Computed values

PBEsol on HSE06 geometries predicts that Mn on Al's site in wurtzite AlN in P63mc (charge -1, spin 5/2, about C3v symmetry, nucleus: N with 3 Al at 1.84 to 1.85 Å and 1 Mn at 2.08 Å, 2.08 Å from the atom with the most spin) has a ¹⁴N isotropic hyperfine coupling constant of 0.98 MHz, a dipolar hyperfine coupling T of ¹⁴N (A∥ = A_iso + 2T) of 0.28 MHz, a CQ(¹⁴N) of 0.13 MHz and a Voronoi spin population of the atom of 0.098 electrons. DD-PBE0 on HSE06 geometries predicts that an Al(B)-Va(N) pair in h-BN in P6₃/mmc, #194 (at the measured lattice, charge 0, spin 1/2, about C2 symmetry, nucleus: N with 2 B at 1.41 to 1.43 Å and 1 Al at 1.79 Å, 2.9 Å from the atom with the most spin, mean of 2 alike) has a ¹⁴N isotropic hyperfine coupling constant of 2.81 MHz, a dipolar hyperfine coupling T of ¹⁴N (A∥ = A_iso + 2T) of 0.62 MHz, a CQ(¹⁴N) of -1.35 MHz and a Voronoi spin population of the atom of 0.010 electrons. HSE predicts that a Hf(Si)-Oᵢ pair in beta-Si₃N₄ in P6₃/m, #176 (charge -1, spin 1/2, about C1 symmetry, nucleus: N with 3 Si at 1.73 to 1.75 Å, 4.84 Å from the atom with the most spin) (remark: this charge is never the stable one) has a ¹⁴N isotropic hyperfine coupling constant of 2.59 MHz, a dipolar hyperfine coupling T of ¹⁴N (A∥ = A_iso + 2T) of 1.21 MHz, a CQ(¹⁴N) of -2.38 MHz, an EFG asymmetry parameter η of 0.04, a Voronoi spin population of the atom of 0.020 electrons and a Ns↑ − Ns↓ in the atom's PAW sphere of 0.001 electrons. PBEsol on HSE06 geometries gives Ni(Si) in Si₂N₂O in Cmc2₁, #36 (charge -1, spin 3/2, about C1 symmetry, nucleus: N with 2 Si at 1.68 Å and 1 Ni at 1.87 Å, 1.87 Å from the atom with the most spin) a ¹⁴N isotropic hyperfine coupling constant of 9.49 MHz, a dipolar hyperfine coupling T of ¹⁴N (A∥ = A_iso + 2T) of 2.15 MHz, a CQ(¹⁴N) of -1.45 MHz and a Voronoi spin population of the atom of 0.228 electrons. r²SCAN on HSE06 geometries predicts that a F(N)-Mg(Ga) pair in alpha-GaN (charge 0, spin 1/2, about C1 symmetry, nucleus: N with 4 Ga at 1.93 to 1.95 Å, 1.95 Å from the atom with the most spin) (remark: this charge is never the stable one; in a test radical the isotropic part was over 25% off the all-electron value) has a ¹⁴N isotropic hyperfine coupling constant of 36.1 MHz and a dipolar hyperfine coupling T of ¹⁴N (A∥ = A_iso + 2T) of 3.67 MHz. DD-PBE0 on HSE06 geometries predicts that a N(O)-Zn(Ga) pair in monoclinic Ga₂O₃ (charge +2, spin 1, on the Ga site with 4 O at a mean 1.84 Å and the O site with 3 Ga at a mean 1.91 Å, about C1 symmetry, nucleus: N with 1 O at 1.27 Å and 1 Zn at 2.20 Å, part of the defect and with the most spin) (remark: the ground state is unsure) has a ¹⁴N isotropic hyperfine coupling constant of 23.6 MHz, a dipolar hyperfine coupling T of ¹⁴N (A∥ = A_iso + 2T) of -19.2 MHz, a CQ(¹⁴N) of 1.98 MHz and a Voronoi spin population of the atom of 1.330 electrons. r²SCAN on HSE06 geometries gives a N(P)-Va(Ga) pair in zinc-blende GaP (charge -1, spin 1, about C3v symmetry, nucleus: N with 3 Ga at 1.91 Å, part of the defect, 4.12 Å from the atom with the most spin) (remark: in a test radical the isotropic part was over 25% off the all-electron value) a ¹⁴N isotropic hyperfine coupling constant of -0.18 MHz and a dipolar hyperfine coupling T of ¹⁴N (A∥ = A_iso + 2T) of -0.02 MHz.